B3NPAs(010) [Cm], 8.9 Å thick by r²SCAN → surface energy -0.28 J/m2